{"formula": "α-Al2O3", "sg": "R-3c, no. 167", "case": "defect pair of Ca substituting for Al and the Cu interstitial, charge -1, spin 1/2, about C3 symmetry, nucleus: Al with 3 O at 1.78 Å and 1 Cu at 2.14 Å, with the most spin", "xc": "r2SCAN on HSE06 geometries", "remark": "this charge is never the stable one", "²⁷Al CQ [MHz]": -13.3, "local spin population from Voronoi analysis [electrons]": 0.280}
{"formula": "wurtzite AlN", "sg": "P63mc, no. 186", "case": "defect pair of Hf substituting for Al and Sc substituting for Al, charge 0, spin 1/2, about C1 symmetry, nucleus: Al with 4 N at 1.86 to 1.92 Å, 3.05 Å from the atom with the most spin", "xc": "r2SCAN on HSE06 geometries", "²⁷Al CQ [MHz]": 3.29, "local spin population from Voronoi analysis [electrons]": 0.087}